Compound; System; Method; Remark; Quadrupole coupling C_Q of ⁷¹Ga [MHz]; Field-gradient asymmetry η
low-density amorphous structure of InGaZnO4 at 5.24 grams per cubic centimetre; "Ga atom (bonded to 4 O; 2.68 Å from the defect) at an O vacancy holding two H (charge +2; as one H on metal and a hydroxyl; the missing O was bonded to 2 Ga and 1 Zn; nearest metals Ga at 1.8 Å, Zn at 2.0 Å, Ga at 2.7 Å, Zn at 3.1 Å and Zn at 3.6 Å)"; r²SCAN; "such values missed their lab check; a learned potential made the glass"; 30.7; 0.89